Crystal	Symmetry	Case	Theory	Remark	Result
decomposition of adsorbed Zn(C2H5)2 to adsorbed Zn(C2H5) and adsorbed C2H5 on Ir(111) with 6.8 preadsorbed Cl atoms per nm²	-	surface cell area 1.03 nm²	harmonic transition-state theory on RPBE//rev-vdW-DF2	an adsorbed state may be short-lived; it may split as it lands; the saddle is mainly another motion than the bond's breaking; may be too fast, as any rise to the separated fragments isn't counted; the reactant is unbound in this method, so this means little	log10 k_f(200 °C) in s⁻¹ 10.9; log10 k_f(300 °C) in s⁻¹ 11.1; log10 k_f(400 °C) in s⁻¹ 11.3
short-circuited RuO2(100)/Hf0.5Zr0.5O2(001)/RuO2(100) capacitor with a polar Pca2_1 film and O-terminated electrodes	-	8 cation planes thick, ordered alloy, rutile RuO2 strained to fit the film, abrupt single-domain model, polarization counted from cubic fluorite, with 1/2 O removed and 1/2 F added for each outermost cation at its top interface, polarized toward the top interface, at the interface that the polarization points toward	r2SCAN+rVV10	not checked against measurements; an electrode reconstructed; the film reconstructed here	density of atomic contacts across the interface between film-side F and electrode-side Ru 2.5 per nm²; shortest F(film)–Ru(electrode) distance 2.04 Å; average F(film)–Ru(electrode) contact distance 2.09 Å; density of atomic contacts across the interface between film-side Hf and electrode-side O 6.3 per nm²; shortest Hf(film)–O(electrode) distance 2.07 Å; average Hf(film)–O(electrode) contact distance 2.10 Å
alpha-quartz SiO2	P3221	P on Si's site next to S on O's site, in its lowest form at each charge	HSE06 hybrid DFT	not checked against measurements	change in charged-state formation energy at E_F = VBM, q = -1, hydrostatic ΔV/V = -1.5% 106 meV; change in charged-state formation energy at E_F = VBM, q = -1, hydrostatic ΔV/V = +1.5% -101 meV; change in defect formation energy at -2% biaxial strain in the (001) plane for charge state -1, with the Fermi level at the VBM 208 meV; change in defect formation energy at -1% strain under uniaxial stress along [100] for charge state -1, most favorable orientation, Fermi level at the VBM 36 meV; change in defect formation energy at +1% strain under uniaxial stress along [100] for charge state -1, most favorable orientation, Fermi level at the VBM -88 meV
alpha-alumina	-	tantalum-for-aluminum substitution (TaAl), charge 0, spin 1, about C3 symmetry, nucleus: O with 3 Al at 1.81 to 1.97 Å and 1 Ta at 2.05 Å, 2.05 Å from the atom with the most spin, mean of 3 alike	DD-PBE0 on HSE06 geometries	-	isotropic part of the ¹⁷O hyperfine tensor 1.68 MHz; ¹⁷O dipolar hyperfine coupling T (A∥ = a_iso + 2T) 2.35 MHz; ¹⁷O nuclear quadrupole coupling e²Qq/h 1.92 MHz; spin-up minus spin-down electron count in the atom's Voronoi cell 0.098 electrons
gas-phase abstraction Pt(CH3)3Cp + O → Pt(CH2)(CH3)2Cp + OH	-	-	transition-state theory with Eckart tunneling on PBE0-D3(BJ)//ωB97X-D3(BJ)	not checked against measurements	log10 k at 100 °C (high-pressure limit, k in cm³ molecule⁻¹ s⁻¹) -10.1; log10 k at 200 °C (high-pressure limit, k in cm³ molecule⁻¹ s⁻¹) -10.5; log10 k at 300 °C (high-pressure limit, k in cm³ molecule⁻¹ s⁻¹) -10.7; log10 k at 400 °C (high-pressure limit, k in cm³ molecule⁻¹ s⁻¹) -10.9
trigonal Pt2Al3	P-3m1	suspended (0001)-oriented film, 3.11 nm in thickness,, 30 atomic planes, Al termination top and bottom, bulk-truncated d_12(Al–Pt) = 0.97 Å, 300 K, I ∥ [1-100]	r2SCAN meta-GGA	not checked against measurements	Sharvin conductance per width G_Sh/W at a Fermi-level offset of -0.2 eV 20.4 G₀/nm; Sharvin conductance per width G_Sh/W at a Fermi-level offset of -0.1 eV 19.8 G₀/nm; Sharvin conductance per width G_Sh/W at a Fermi-level offset of +0.1 eV 17.9 G₀/nm; Sharvin conductance per width G_Sh/W at a Fermi-level offset of +0.2 eV 16.7 G₀/nm
gaseous InBrF2	-	-	ωB97X-D3(BJ)	-	μ 1.68 D
wurtzite GaN	P63mc	S on N's site next to a vacancy of Ga, net spin 2 μB at charge 0 and 1 μB at charge -1	HSE06 hybrid DFT	such energies were too low in their lab check	vertical emission energy for radiative electron capture at charge state 0 1.07 eV; Franck-Condon photoionization energy for electron release from charge -1 2.29 eV; photon energy of vertical emission on hole capture at charge -1, if radiative 0.93 eV; vertical photoionisation energy for hole release from charge state 0 2.14 eV
substitutional In on the Si site near the a-SiO2/a-InGaZnO4 interface, model 2	-	distance to interface 1 = 3.0 Å, in a-SiO2, O coordination number 4	TASK	one site in one model; shallow levels aren't counted; a charge that is stable in HSE06 wasn't tried in r2SCAN	charge state stable throughout the band gap of amorphous InGaZnO4 -1 e
amorphous InGaZnO4 (a-InGaZnO4)	-	Ga atom (neighbours O at 1.88, 1.93, 1.93 and 1.94 Å; H at 1.68 Å; nearest metal Ga at 3.05 Å; 1.68 Å from the defect) at an O vacancy holding one H (charge -1; as H on metal; the missing O was bonded to 1 In, 2 Ga and 1 Zn; nearest metals Zn at 1.9 Å, Ga at 1.9 Å, In at 2.5 Å, Ga at 2.9 Å and Ga at 3.1 Å)	r2SCAN meta-GGA	not checked against measurements; a learned potential made the glass; it may ionize in a larger cell; metals trap two of the electrons, and in HSE06 such forms are almost never as stable as charge +1; includes a lasting rearrangement of the glass; without the cell's charged background, about 0.2 eV higher per unit of positive charge; with the core hole its sign may differ	initial-state Ga 1s core-level binding energy shift relative to the Ga average in the defect-free film 0.22 eV; ΔE_B(Ga 1s, initial state) with respect to the same site in the defect-free cell 0.04 eV
amorphous oxide of In and Zn in the atomic ratio 5:1	-	O atom (bonded to 4 In; 3.62 Å from the defect) at interstitial H (charge -1; as H on metal; nearest metals Zn at 1.8 Å, In at 2.0 Å, In at 3.3 Å, In at 3.3 Å and In at 3.4 Å)	HSE06 on r2SCAN geometries	such values missed their lab check; a learned potential made the glass; usually not the lowest form at this charge	electric quadrupole coupling constant C_Q of the O-17 nucleus 3.05 MHz
Si (silicon)	-	tin–sulfur complex (SnSi–SSi), charge +1, spin 1/2, about C3v symmetry, nucleus: Sn with 3 Si at 2.53 Å and 1 S at 2.65 Å, part of the defect, 4.03 Å from the atom with the most spin	r2SCAN on HSE06 geometries	probably depends on the cell's size; the isotropic part lacks core polarization	a_iso(¹¹⁹Sn) 33.1 MHz; anisotropic ¹¹⁹Sn hyperfine coupling constant b (A∥ = a + 2b) -48.4 MHz
the reaction Rh(MeCp)(chd)* → Rh(cyclo[CH2CHCHCHCHCH])(MeCp)* + H* on Rh(100)	-	chd: 1,3-cyclohexadiene	r2SCAN+rVV10//rev-vdW-DF2	the same calculation in rev-vdW-DF2 missed its lab check; an adsorbed state has a lower form, perhaps behind a barrier; a lower path, on which other bonds change too, may exist	activation energy from the adsorbed reactant 0.86 eV
amorphous oxide of In and Zn in the atomic ratio 1:5	-	Zn atom (bonded to 3 O and 1 H; to 4 O without the defect; 1.67 Å from the defect) at an O vacancy holding two H (charge 0; as two H on metals; the missing O was bonded to 4 Zn; nearest metals Zn at 1.9 Å, Zn at 1.9 Å, Zn at 2.3 Å, Zn at 2.4 Å and Zn at 3.1 Å)	r2SCAN meta-GGA	such values missed their lab check; a learned potential made the glass	⁶⁷Zn C_Q 23.7 MHz; asymmetry parameter η of the electric field gradient tensor 0.48
reaction Al(CH3)2Cl* → Al(CH3)Cl* + CH3* on Al-terminated RuAl(100) precovered with 1.9 tmm per nm²	-	1.07 nm² cell, tmm: trimethylenemethane	harmonic transition-state theory on RPBE//rev-vdW-DF2	the barrier may be too high, as the path starts above the reactants' lowest state; no saddle, and the path may rise further; may be too fast, as any rise to the separated fragments isn't counted	log10 k_f(200 °C) in s⁻¹ -0.6; log10 k_f(300 °C) in s⁻¹ 1.6; log10 k_f(400 °C) in s⁻¹ 3.2; log₁₀ of the reaction probability per gas-surface collision at 300 °C, without blocking by the layer -13.3
diffusion of the pair of substitutional S and a vacancy on Si sites along the (011) twin boundary in MnP-type NiSi	-	-	r2SCAN meta-GGA	not checked against measurements	defect segregation energy, E_seg, from the NiSi bulk to the boundary (negative for attraction) -0.28 eV
zinc-blende GaAs	F-43m	O on As's site next to Se on As's site, charge +1, spin 1/2, about Cs symmetry, nucleus: As with 4 Ga at 2.45 to 2.46 Å, 6.22 Å from the atom with the most spin, mean of 2 alike	PBEsol on HSE06 geometries	this charge is never the stable one	spin-up minus spin-down electron count in the atom's Voronoi cell 0.019 electrons
gaseous SiH2(OMe)2	-	name: dimethoxysilane	binary-encounter-Bethe (BEB) theory on G0W0 levels//ωB97X-D3(BJ)	not checked against measurements	electron-impact ionisation rate coefficient for Maxwellian electrons at kT = 2 eV 1.7e-16 m³/s; electron-impact ionisation rate coefficient for Maxwellian electrons at kT = 3 eV 1.7e-15 m³/s; electron-impact ionisation rate coefficient for Maxwellian electrons at kT = 5 eV 1.3e-14 m³/s; electron-impact ionisation rate coefficient for Maxwellian electrons at kT = 10 eV 7.9e-14 m³/s
a-In–Ga–Zn–O with cation ratio In:Ga:Zn = 1:2:1	-	O atom (bonded to 1 In, 2 Ga and 1 Zn at 1.90 to 2.23 Å), non-defective cell, melt-quench realization 5	LAK on r2SCAN geometries	such values missed their lab check; a learned potential made the glass	electric quadrupole coupling constant C_Q of the O-17 nucleus 2.37 MHz
amorphous In-Ga oxide (In:Ga = 1:2)	-	O atom (bonded to 2 In and 2 Ga; 2.80 Å from the defect) at an O vacancy holding one H (charge +1; as H on metal; the missing O was bonded to 2 In and 1 Ga; nearest metals Ga at 1.7 Å, In at 2.1 Å, In at 2.3 Å, Ga at 3.4 Å and Ga at 3.5 Å)	r2SCAN meta-GGA	such values missed their lab check; a learned potential made the glass	electric quadrupole coupling constant C_Q of the O-17 nucleus 4.56 MHz; asymmetry parameter η of the electric field gradient tensor 0.67
a-In–Ga–Zn–O with cation ratio In:Ga:Zn = 4:1:1	-	O atom (neighbours Zn at 2.00 Å (which has 4 O), In at 2.14 Å (6 O), In at 2.18 Å (6 O), In at 2.18 Å (5 O)), undefected host, quenched structure no. 5, broadening width 1 eV, energies corrected to reproduce the experimental peak in ZnO	r2SCAN with a full core hole	not checked against measurements; a learned potential made the glass	oxygen K-edge photoabsorption cross section at peak 1 of 3 0.81 Mb; O K-edge XANES peak height (absolute cross section, 2nd of 3 peaks) 0.76 Mb; O K-edge NEXAFS cross section at the 3rd of 3 maxima 0.80 Mb
reaction Ni(CH2CHCH2)2* → Ni(CH2CHCH2)(CH2CCH2)* + H* on Ni-terminated δ-Ni2Si(100) (axes b < a < c) precovered with 2.9 N(CH3)2 per nm²	-	surface cell area 1.05 nm²	optB88-vdW//rev-vdW-DF2	the same calculation in rev-vdW-DF2 missed its lab check on clean surfaces' barriers; the layer rearranges into a higher form than its reference, and a lower one may exist; an adsorbed state may be short-lived	activation energy from the adsorbed reactant 0.99 eV
C	Fd-3m	Hg on C's site, charge 0, spin 1, about C2v symmetry, nucleus: Hg with 4 C at 1.91 to 1.96 Å, part of the defect, 1.96 Å from the atom with the most spin	DD-PBE0 on HSE06 geometries	-	spin-up minus spin-down electron count in the atom's Voronoi cell 0.288 electrons
a single In adatom on Os(0001)	-	-	r2SCAN+rVV10	-	d_TS(ad–Os), shortest, lowest-barrier hop 2.77 Å; adatom height at the transition state of the easiest hop, relative to the clean surface's outermost atom 2.38 Å; Bader charge in the transition state (TS) of the easiest hop 0.46 e; absolute Hirshfeld spin moment of the adatom at the saddle point of the easiest hop 0.00 μB
aqueous cleavage of the Si-O bond of Si-OH at a corner of the cube Si8O12, whose other corners bear H (a cluster model of SiO2) by H3PO4	-	3 additional explicit water molecules, 1 M etchant, associative mechanism	ωB97M-V/SMD//B3LYP-D4	this method missed its lab check; the change with temperature is unreliable; a structure keeps a stray imaginary mode; the vibrations don't confirm a saddle	ΔG‡ at 80 °C (maximum rise in G from the reactants or any prior minimum) 93.0 kJ/mol; log10(k_Eyring/s⁻¹) per bond at 80 °C with 1 mol/L etchant -0.9; ΔG‡ at 160 °C (maximum rise in G from the reactants or any prior minimum) 112.3 kJ/mol; log10(k_Eyring/s⁻¹) per bond at 160 °C with 1 mol/L etchant -0.6
diffusion of the pair of substitutional Mg and a vacancy on Al sites along the (112)[1-10] symmetric tilt grain boundary in θ-CuAl2	-	-	RPBE	not checked against measurements; the defect's lowest form includes an antisite, and might come apart; a lower path may exist	migration barrier E_m, [1-10] direction 1.21 eV; migration barrier E_m, [11-1] direction 1.21 eV; minimum migration barrier over directions, relative to the bulk value 0.26 eV; migration barrier in the easiest direction minus the bulk's, plus the segregation energy -0.51 eV
S_Si at the coincidence-site interface between C54 TiSi2(001) and TiN(111) terminated by N	-	area per solute 1.38 nm², commensurate at 7:19 surface cells, twist angle of 4.2°, in-plane strains of -3.1% and -3.6% in TiN, lattice axes labelled a < b < c	RPBE	not checked against measurements; an idealized interface, with no sites tried inside the TiN	solute binding energy at the most stable site relative to a substitutional site in bulk TiSi2, negative if bound -0.61 eV
Ag diffusion along the coincident-site Cu(111)/Si3N4(0001) heterointerface (β-Si3N4)	-	periodic interface cell with 9:1 surface cells, 0° between the lattices, Si3N4 strain -0.3% × -0.3%	RPBE	the same calculation in r2SCAN missed its lab check; an idealized interface; may depend on the cell's width	diffusion barrier of the Ag interstitial or interstitialcy along [-101] 1.78 eV; diffusion barrier of the Ag interstitial or interstitialcy along [1-21] 1.78 eV
amorphous oxide of In and Ga in the atomic ratio 3:1	-	O atom (bonded to 1 In and 2 Ga; 2.91 Å from the defect) at an O vacancy holding one H (charge -1; as H on metal; the missing O was bonded to 2 In and 2 Ga; nearest metals Ga at 1.8 Å, In at 2.3 Å, In at 2.6 Å, Ga at 3.4 Å and Ga at 3.5 Å)	HSE06 on r2SCAN geometries	such values missed their lab check; a learned potential made the glass; the structure isn't a minimum in HSE06; it may ionize in a larger cell; metals trap two of the electrons, and in HSE06 such forms are almost never as stable as charge +1; includes a lasting rearrangement of the glass	electric quadrupole coupling constant C_Q of the O-17 nucleus 4.02 MHz
Si2N2O (amorphous, surface groups per nm²: 1.7 NH2, 3.4 OH, 3.4 NH)	-	etch step (*O)Si(OH)3 + H2O(g) → *OH + Si(OH)4(g) (H2O breaking the last Si-O back bond, with a neighbouring group of the surface as the proton's relay; once the site has reacted with 2 H2O), Si site with initial Si-O bond lengths of 1.62, 1.63, 1.63 and 1.68 Å, cleavage of the 1.68 Å bond, 1.18 nm² surface cell	r2SCAN+rVV10	one patch of a glass that a learned potential made; one site of one small amorphous model; the saddle covers only a later part of the step; the surface is metastable, as it has a lower form	Si-O distance at the transition state (a bond that the reaction forms) 2.02 Å; N-H distance at the transition state (a bond that the reaction forms) 2.37 Å; O-H distance at the transition state (a bond that the reaction forms) 1.71 Å; scissile O–H bond length in the transition structure 0.98 Å; scissile N–H bond length in the transition structure 1.03 Å; scissile Si–O bond length in the transition structure 3.12 Å
a-In–Ga–Zn–O with cation ratio In:Ga:Zn = 2:3:1	-	O atom (bonded to 1 In, 1 Ga and 1 Zn at 1.83 to 2.09 Å), non-defective cell, melt-quench realization 6	LAK on r2SCAN geometries	such values missed their lab check; a learned potential made the glass	electric quadrupole coupling constant C_Q of the O-17 nucleus 4.14 MHz
MoO2(acac)2 on Mo(321) with 7.8 H/nm² preadsorbed	-	1.67 nm² cell, acac: acetylacetonate	rev-vdW-DF2	this method missed its lab check on clean surfaces; an adsorbed state may be short-lived	ΔΔE_ads vs. clean surface (positive = weaker binding) 0.78 eV